Calculated properties

- hexagonal ZrPtSi (space group P6_3mc, no. 186), neutral missing platinum atom (VPt), 36-atom cell, chemical potentials of the pure elements: PET-OMat-S (machine-learned potential) defect formation energy 2.36 eV
- Ni3CuAl4 (space group Im-3m), neutral Al-on-Cu antisite, 32-atom cell, from the pure elements: r2SCAN+rVV10 defect formation energy 1.05 eV
- monoclinic tin sesquiselenide (Sn2Se3) (space group Cc, no. 9), neutral hydrogen interstitial (H_i), supercell size: 30 atoms, chemical potential limit: Se-rich: r2SCAN+SOC (remark: doubtful: it includes the strain energy of another functional's geometry) defect formation energy 0.89 eV
- trigonal HfTa3Nb2N6 (space group P3m1, no. 156), neutral missing niobium atom (VNb) (site 1 of 2), 48-atom cell, chemical potentials of the pure elements: PET-MAD-S 1.6 (machine-learned potential) defect formation energy 1.52 eV
- hexagonal YNiP (space group P6_3/mmc, no. 194), neutral nickel antisite on the yttrium site (NiY) (site 1 of 2), 36-atom cell, chemical potentials of the pure elements: r2SCAN meta-GGA defect formation energy 4.32 eV
- monoclinic ordered CdS0.4Se0.6 (space group C2, no. 5), neutral oxygen interstitial (O_i), 40-atom cell, chemical potentials of the pure elements: vdW-DF2 (remark: doubtful: it includes the strain energy of another functional's geometry) defect formation energy 0.29 eV
- tetragonal Mg2Pt6B (space group P4/mmm, no. 123), neutral platinum antisite on the magnesium site (PtMg), 36-atom cell, chemical potentials of the pure elements: DFT (PBEsol) defect formation energy 3.06 eV
- Al3N2As (space group P3m1), neutral Al interstitial, 48-atom cell, from the pure elements: r2SCAN+SOC (remark: doubtful: it includes the strain energy of another functional's geometry) defect formation energy 2.87 eV